Calculated properties

We ran r2SCAN+rVV10 on ZnHgSe₂ (space group I4̄2d, no. 122) (at 300 K) and found that its lattice thermal conductivity within one 100 nm grain (a) is 0.65 W/(m K), its lattice thermal conductivity within one 100 nm grain (b) is 0.65 W/(m K) and its lattice thermal conductivity within one 100 nm grain (c) is 0.69 W/(m K).
When InPdAgO₄ (space group Imma, no. 74) (at 600 K) is calculated with r2SCAN meta-GGA, the lattice thermal conductivity within one 100 nm grain (a) is 2.5 W/(m K), the lattice thermal conductivity within one 100 nm grain (b) is 1.8 W/(m K) and the lattice thermal conductivity within one 100 nm grain (c) is 1.4 W/(m K).
We ran r2SCAN meta-GGA on YbNdS₃ (space group Cmcm, no. 63) (at 600 K) and found that its lattice thermal conductivity within one 100 nm grain (a) is 1.6 W/(m K), its lattice thermal conductivity within one 100 nm grain (b) is 0.73 W/(m K) and its lattice thermal conductivity within one 100 nm grain (c) is 0.77 W/(m K).
We ran r2SCAN meta-GGA on K₃VO₈C (space group Cm, no. 8) (at 300 K) and found that its lattice thermal conductivity within one 100 nm grain (a) is 0.69 W/(m K), its lattice thermal conductivity within one 100 nm grain (b) is 0.81 W/(m K) and its lattice thermal conductivity within one 100 nm grain (c) is 0.87 W/(m K).
We ran r2SCAN+U on PtMnSbO₆ (space group C2/c, no. 15) (at 300 K) and found that its lattice thermal conductivity within one 100 nm grain (a) is 9.5 W/(m K), its lattice thermal conductivity within one 100 nm grain (b) is 9.5 W/(m K) and its lattice thermal conductivity within one 100 nm grain (c) is 4.7 W/(m K).
We ran r2SCAN+U on CoBiSeO₆ (space group P3̄1c, no. 163) (at 600 K) and found that its lattice thermal conductivity within one 100 nm grain (a) is 3.9 W/(m K), its lattice thermal conductivity within one 100 nm grain (b) is 3.9 W/(m K) and its lattice thermal conductivity within one 100 nm grain (c) is 2.5 W/(m K).
When calcium ferrite-type magnesium aluminium oxide (space group Pnma, no. 62) (at 300 K) is calculated with r2SCAN meta-GGA, the lattice thermal conductivity within one 100 nm grain (a) is 4.5 W/(m K), the lattice thermal conductivity within one 100 nm grain (b) is 14 W/(m K) and the lattice thermal conductivity within one 100 nm grain (c) is 5.1 W/(m K).
We ran r2SCAN meta-GGA on PdTb₂BaO₅ (space group P4/mbm, no. 127) (at 300 K) and found that its lattice thermal conductivity within one 100 nm grain (a) is 2.5 W/(m K), its lattice thermal conductivity within one 100 nm grain (b) is 2.5 W/(m K) and its lattice thermal conductivity within one 100 nm grain (c) is 3.1 W/(m K).
We ran r2SCAN+U on pyroxene MnCaGe₂O₆ (at 300 K) and found that its lattice thermal conductivity within one 100 nm grain (a) is 3.2 W/(m K), its lattice thermal conductivity within one 100 nm grain (b) is 2.6 W/(m K) and its lattice thermal conductivity within one 100 nm grain (c) is 4.8 W/(m K).
We ran r2SCAN meta-GGA on ZnCaSbF (space group P4/nmm, no. 129) (at 300 K) and found that its lattice thermal conductivity within one 100 nm grain (a) is 2.0 W/(m K), its lattice thermal conductivity within one 100 nm grain (b) is 2.0 W/(m K) and its lattice thermal conductivity within one 100 nm grain (c) is 0.83 W/(m K).
When HgCdS2 (space group Pna21) (at 300 K) is calculated with r2SCAN+rVV10, the lattice thermal conductivity within one 100 nm grain (a) is 0.56 W/(m K), the lattice thermal conductivity within one 100 nm grain (b) is 0.59 W/(m K) and the lattice thermal conductivity within one 100 nm grain (c) is 0.65 W/(m K).
We ran r2SCAN meta-GGA on 2H-AlAuO₂ (at 300 K) and found that its lattice thermal conductivity within one 100 nm grain (a) is 27 W/(m K), its lattice thermal conductivity within one 100 nm grain (b) is 27 W/(m K) and its lattice thermal conductivity within one 100 nm grain (c) is 14 W/(m K).